DFT results

Ca2NiAuN (P4/mmm)
functional: r2SCAN meta-GGA
magnitude of e²qQ/h at the Ni site: 8.65 MHz
frequency of the uppermost Ni NQR line: 4.33 MHz
electric field gradient V<sub>zz</sub> at N: -0.50 ×10²¹ V/m²
η<sub>Q</sub>(N): 0.00
magnitude of e²qQ/h at the N site: 0.249 MHz
frequency of the uppermost N NQR line: 0.187 MHz

cubic Y<sub>4</sub>IrIn (F-43m)
functional: r2SCAN meta-GGA
electric field gradient V<sub>zz</sub> at In: 11.8 ×10²¹ V/m²
η<sub>Q</sub>(In): 0.00
magnitude of e²qQ/h at the In site: 220 MHz
frequency of the uppermost In NQR line: 36.7 MHz

CaLaMnTiO6 (Pc)
functional: r²SCAN+U
electron DOS effective mass: 0.77 mₑ
300 K effective density of conduction-band states N<sub>C</sub>: 1.7e+19 cm⁻³
ΔE to next CB (same spin): 0.27 eV
m<sub>h</sub>*: 1.0 mₑ
hole DOS mass m<sub>dh</sub>: 2.7 mₑ
effective DOS N<sub>v</sub> (T = 300 K): 1.1e+20 cm⁻³

cubic HfNiIrAl (F-43m)
functional: r2SCAN meta-GGA
unscreened plasma frequency: 0.39 eV
rms Fermi velocity ⟨v_F²⟩^(1/2): 1.87 ×10⁵ m/s
ρλ: 669 ×10⁻¹⁶ Ω m²

orthorhombic CaCuSn<sub>2</sub> (Immm), tin-119 Mössbauer spectra
functional: r2SCAN meta-GGA
average isomer shift relative to CaSnO<sub>3</sub> or SnO<sub>2</sub>: 2.12 mm/s

BaCuF6 (R-3m)
functional: r2SCAN meta-GGA
absorptive part of the interband relative permittivity at 3 eV: 1.4
absorptive part of the interband relative permittivity at 5 eV: 2.0

monoclinic SrCoPaO<sub>5</sub> (C2/c)
functional: r²SCAN+U
electron DOS effective mass: 29 mₑ
300 K effective density of conduction-band states N<sub>C</sub>: 3.9e+21 cm⁻³
ΔE to next CB (same spin): 0.00 eV
m<sub>h</sub>*: 6.5 mₑ
hole DOS mass m<sub>dh</sub>: 6.8 mₑ
effective DOS N<sub>v</sub> (T = 300 K): 4.5e+20 cm⁻³

KGaP2S7 (C2)
functional: r²SCAN shifted to the HSE06 gap
E<sub>onset</sub> (direct absorption, α = 1/μm): 3.26 eV
calculated excess of the optical onset over the energy gap: 0.15 eV
E<sub>onset</sub> (direct absorption, α = 10/μm): 3.53 eV
α at 589 nm (direct transitions only): 0.00 per μm
ideal solar cell efficiency η (thickness L = 0.5 μm, direct absorption): 2.6 %

orthorhombic VC<sub>10</sub>N<sub>2</sub>H<sub>8</sub>F<sub>3</sub> (I222)
functional: r²SCAN+rVV10
formation energy relative to the convex hull: 182 meV atom⁻¹
cohesive energy: 5.26 eV/atom
calculated density: 1.89 g/cm³

orthorhombic NiTi<sub>6</sub>N<sub>4</sub> (Cmcm)
functional: r2SCAN meta-GGA
mean atoms-in-molecules (AIM) charge on Ni: -1.91 e
mean atoms-in-molecules (AIM) charge on Ti: 1.55 e
mean atoms-in-molecules (AIM) charge on N: -1.86 e

CaVRh2 (P4/mmm)
functional: r2SCAN meta-GGA
net magnetic moment μ: 0.2 μB per atom

orthorhombic Mg<sub>2</sub>Pd<sub>3</sub>Au<sub>3</sub> (Pmmm)
functional: r2SCAN meta-GGA
E<sub>form</sub>: -0.6 eV/atom